| Compound | System | Method | Remark | Result |
|---|---|---|---|---|
| amorphous SiO₂ surface with an OH density of 4.1 nm⁻² | reaction O-H* + Mo(NtBu)2(NMe2)2 → O-Mo(NtBu)2(NMe2)* + HNMe2 (Mo(NtBu)2(NMe2)2 = bis(tert-butylimido)bis(dimethylamido)molybdenum) at a full inhibitor layer of bis(dimethylamino)dimethylsilane (bound by SiMe2(NMe2)2 + H* → SiC4H12N* + C2H7N; 2.1 per nm²), less one molecule per cell,, 1.45 nm² slab cell, gas phase at 10 Pa | transition-state theory on ωB97M-V//r2SCAN+rVV10 | not checked against measurements; from a constrained structure, not a true saddle; one patch of a glass that a learned potential made; the reference layer relaxed to a lower form; the slab has a lower form; with estimated vibrations | Arrhenius activation energy of the reaction from the adsorbed state at 250 °C 0.30 eV; log10 of the forward rate constant from the adsorbed state (s⁻¹) at 250 °C 4.9; decadic logarithm of the reverse reaction rate constant, k in s⁻¹, at 250 °C 3.7; log10 of the reactive uptake coefficient at 250 °C -6.3 |
| non-crystalline Si₃N₄ with 4.3 surface NH₂ and 4.3 surface NH per square nanometer | reaction [C4H10O3Si]H* + HfCp(NMe2)3 → [C4H10O3Si]Hf(C5H5)(NMe2)2* + HNMe2 (HfCp(NMe2)3 = (cyclopentadienyl)tris(dimethylamido)hafnium) at a full inhibitor layer of butyltrihydroxysilane (bound by Si(nBu)(OH)3 + NH2* → SiC4H11O3* + NH3; 3.4 per nm²), 1.16 nm² slab cell, gas phase at 10 Pa | transition-state theory on r2SCAN+rVV10 | not checked against measurements; an unconfirmed saddle; its edge-sharing tetrahedra may be unusually reactive; one patch of a glass that a learned potential made; the slab has a lower form; with estimated vibrations | Arrhenius activation energy of the reaction from the adsorbed state at 250 °C 0.62 eV; log10(ν / s⁻¹) of the reaction out of the adsorbed state at 250 °C 9.0; log10 of the forward rate constant from the adsorbed state (s⁻¹) at 250 °C 3.0; decadic logarithm of the reverse reaction rate constant, k in s⁻¹, at 250 °C 8.8; log10 of the reactive uptake coefficient at 250 °C -10.2 |
| amorphous Al2O3 with 7.2 OH per nm² | reaction O-H* + AlMe2(OiPr) → O-AlMe2* + iPrOH (AlMe2(OiPr) = isopropoxodimethylaluminium), 1.11 nm² cell, gas at 10 Pa | transition-state theory on HSE06-D3(BJ)//r2SCAN+rVV10 | r2SCAN+rVV10 missed its lab check on sticking probabilities; an unconfirmed saddle; includes a surface proton's move; one patch of a glass that a learned potential made; the slab has a lower form; with estimated vibrations | Arrhenius activation energy of the reaction from the adsorbed state at 250 °C 0.25 eV; log10 of the forward rate constant from the adsorbed state (s⁻¹) at 250 °C 11.3; decadic logarithm of the reverse reaction rate constant, k in s⁻¹, at 250 °C 12.7 |
| amorphous HfO₂ surface with an OH density of 6.7 nm⁻² | reaction MoCl5 → MoCl4* + Cl*, 1.19 nm² slab cell, gas phase at 10 Pa | transition-state theory on HSE06-D3(BJ)//r2SCAN+rVV10 | r2SCAN+rVV10 missed its lab check on sticking probabilities; includes a rearrangement of the surface; one patch of a glass that a learned potential made; other bonds change too | Arrhenius activation energy of the reaction from the adsorbed state at 250 °C 0.20 eV; log10 of the forward rate constant from the adsorbed state (s⁻¹) at 250 °C 10.1 |
| bare W(110) slab | reaction Ta(NtBu)(NMe2)3 → C10H26N4Ta* + H* (by C-H scission; Ta(NtBu)(NMe2)3 = (tert-butylimido)tris(dimethylamido)tantalum) at a full inhibitor layer of (dimethylamino)trimethylsilane (bound by SiMe3(NMe2) → SiC5H14N* + ½ H2; 2.0 per nm²), 1.48 nm² slab cell, gas phase at 10 Pa | transition-state theory on r2SCAN+rVV10 | not checked against measurements; the inhibitors move aside, over an unknown barrier; with estimated vibrations | Arrhenius activation energy of the reaction from the adsorbed state at 250 °C 1.13 eV; log10(ν / s⁻¹) of the reaction out of the adsorbed state at 250 °C 9.1; log10 of the forward rate constant from the adsorbed state (s⁻¹) at 250 °C -1.8; decadic logarithm of the reverse reaction rate constant, k in s⁻¹, at 250 °C 2.0; log10 of the reactive uptake coefficient at 250 °C -15.6 |
| bare Cu(111) | reaction RuO4 → RuO3* + O* at a full inhibitor layer of (dimethylamino)dimethyl(octyl)silane (bound by SiMe2(nOct)(NMe2) → SiC12H28N* + ½ H2; 1.3 per nm²), 1.48 nm² cell, gas at 10 Pa | transition-state theory on r2SCAN+rVV10 | not checked against measurements; with estimated vibrations | Arrhenius activation energy of the reaction from the adsorbed state at 250 °C 0.92 eV; log10(ν / s⁻¹) of the reaction out of the adsorbed state at 250 °C 13.2; log10 of the forward rate constant from the adsorbed state (s⁻¹) at 250 °C 4.3; decadic logarithm of the reverse reaction rate constant, k in s⁻¹, at 250 °C 11.5; log₁₀ of the forward reaction rate per surface site (s⁻¹) at 250 °C, back reaction ignored 4.0 |
| clean TiN (100) facet | reaction Ru(EtCp)2 → C14H17Ru* + H* (by C-H scission, on the surface's metal atoms; Ru(EtCp)2 = bis(ethylcyclopentadienyl)ruthenium) at a full inhibitor layer of CF3COOH (bound by CF3COOH → C2O2F3* + ½ H2; 5.6 per nm²), 1.78 nm² slab cell, gas phase at 10 Pa | transition-state theory on rev-vdW-DF2//r2SCAN+rVV10 | not checked against measurements; from a constrained structure, not a true saddle; with estimated vibrations | Arrhenius activation energy of the reaction from the adsorbed state at 250 °C 4.30 eV; log10 of the forward rate constant from the adsorbed state (s⁻¹) at 250 °C -27.9; log10 of the reactive uptake coefficient at 250 °C -40.5 |
| bare Ru(0001) | reaction PhSH → SPh* + H* (by S-H scission; PhSH = benzenethiol), 1.01 nm² cell, gas at 10 Pa | transition-state theory on optB88-vdW//r2SCAN+rVV10 | r2SCAN+rVV10 missed its lab check on sticking probabilities; the saddle may be that of another motion | Arrhenius activation energy of the reaction from the adsorbed state at 250 °C 0.08 eV; log10 of the forward rate constant from the adsorbed state (s⁻¹) at 250 °C 11.7; decadic logarithm of the reverse reaction rate constant, k in s⁻¹, at 250 °C -1.6; log10 of the reactive uptake coefficient at 250 °C 0.0 |
| bare Mo(110) slab | reaction Mo(C6H6)2 → C12H11Mo* + H* (by C-H scission) at a full inhibitor layer of aniline (bound by aniline → C6H6N* + ½ H2; 2.6 per nm²), less one molecule per cell,, 1.54 nm² slab cell, gas phase at 10 Pa | transition-state theory on rev-vdW-DF2//r2SCAN+rVV10 | not checked against measurements; with estimated vibrations | Arrhenius activation energy of the reaction from the adsorbed state at 250 °C 0.40 eV; log10 of the forward rate constant from the adsorbed state (s⁻¹) at 250 °C 9.2; decadic logarithm of the reverse reaction rate constant, k in s⁻¹, at 250 °C 3.9 |
| amorphous InGaZnO₄ surface with an OH density of 6.9 nm⁻² | reaction [C4H9S]* + HfCl4 → Cl* + [C4H9S]HfCl3 at a full inhibitor layer of butanethiol (bound by BuSH + OH* → C4H9S* + H2O; 5.2 per nm²), 1.16 nm² slab cell, gas phase at 10 Pa | transition-state theory on HSE06-D3(BJ)//r2SCAN+rVV10 | not checked against measurements; from a constrained structure, not a true saddle; one patch of a glass that a learned potential made; the slab has a lower form; with estimated vibrations | Arrhenius activation energy of the reaction from the adsorbed state at 250 °C 0.34 eV; log10 of the forward rate constant from the adsorbed state (s⁻¹) at 250 °C 9.8; log10 of the reactive uptake coefficient at 250 °C -3.6 |
| NH₂/NH₃-terminated AlN(0001), with NH₂ on 3/4 and NH₃ on 1/4 of the topmost Al atoms | reaction N-H* + Hf(NO3)4 → N-Hf(NO3)3* + HNO3, 1.00 nm² slab cell, gas phase at 10 Pa | transition-state theory on HSE06-D3(BJ)//r2SCAN+rVV10 | r2SCAN+rVV10 missed its lab check on sticking probabilities; a higher saddle may lie on the way; an upper limit; the adsorbed molecule has a nearly broken bond; the polar slab has an unscreened field | Arrhenius activation energy of the reaction from the adsorbed state at 250 °C 2.00 eV; log10 of the forward rate constant from the adsorbed state (s⁻¹) at 250 °C -5.7 |
| amorphous MoO3 with 4.1 OH per nm² (a model of molybdenum's native oxide) | reaction O-H* + Hf(NMe2)4 → O-Hf(NMe2)3* + HNMe2 (Hf(NMe2)4 = tetrakis(dimethylamido)hafnium) at a full inhibitor layer of aniline (bound by aniline + OH* → C6H6N* + H2O; 2.7 per nm²), 1.46 nm² cell, gas at 10 Pa | transition-state theory on optB88-vdW//r2SCAN+rVV10 | not checked against measurements; a structure isn't fully relaxed; from a constrained structure, not a true saddle; its electronic state is in doubt; one patch of a glass that a learned potential made; with estimated vibrations | Arrhenius activation energy of the reaction from the adsorbed state at 250 °C 1.23 eV; log10 of the forward rate constant from the adsorbed state (s⁻¹) at 250 °C 1.2; decadic logarithm of the reverse reaction rate constant, k in s⁻¹, at 250 °C -7.9; log10 of the reactive uptake coefficient at 250 °C -1.0 |
| Cu₂O(100) with 5.6 bridging OH/nm² (model of native copper oxide) | reaction O-H* + Hf(MeCp)2Me(OMe) → O-Hf(MeCp)2Me* + MeOH (Hf(MeCp)2Me(OMe) = methoxo(methyl)bis(methylcyclopentadienyl)hafnium), 1.43 nm² slab cell, gas phase at 10 Pa | transition-state theory on rev-vdW-DF2//r2SCAN+rVV10 | this method missed its lab check on sticking probabilities | Arrhenius activation energy of the reaction from the adsorbed state at 250 °C 0.61 eV; log10 of the forward rate constant from the adsorbed state (s⁻¹) at 250 °C 5.4; decadic logarithm of the reverse reaction rate constant, k in s⁻¹, at 250 °C 10.9; log10 of the reactive uptake coefficient at 250 °C -6.1 |